DFT results

r2SCAN run on LaBN2 (No. 167), partner: Ag(001) finished: work of adhesion to Ag(001) by r2SCAN = 0.78 J/m², wetting ratio with Ag(001) by r2SCAN = 0.39, energy of the interface with Ag(001) by r2SCAN = 1.46 J/m²
r2SCAN run on zinc monosulfide (No. 55), partner: Ag(001) finished: work of adhesion to Ag(001) by r2SCAN = 0.51 J/m²
r2SCAN run on InGaTeO6 (P321), partner: Ag(001) finished: work of adhesion to Ag(001) by r2SCAN = 1.27 J/m², wetting ratio with Ag(001) by r2SCAN = 0.63, energy of the interface with Ag(001) by r2SCAN = 1.34 J/m²
r2SCAN run on spinel zinc indate, partner: Ag(001) finished: work of adhesion to Ag(001) by r2SCAN = 0.71 J/m²
r2SCAN run on Ba2PbTiO6 (No. 225), partner: Ag(001) finished: work of adhesion to Ag(001) by r2SCAN = 1.20 J/m², wetting ratio with Ag(001) by r2SCAN = 0.60
r2SCAN run on YBiHf2O8 (No. 3), partner: Ag(001), face: (1 1 0) finished: work of adhesion to Ag(001) by r2SCAN = 1.41 J/m²